## monoclinic hafnium oxide (space group No. 14), Li–La defect pair (Li<sub>i</sub>–La<sub>Hf</sub>), charge +2, spin 1, about C1 symmetry, nucleus: O with 1 O at 2.10 Å and 4 Hf at 2.17 to 2.49 Å, 4.81 Å from the atom with the most spin
r2SCAN on HSE06 geometries results
¹⁷O nuclear quadrupole coupling e²Qq/h: -6.47 MHz
Voronoi spin population of the atom: 0.432 electrons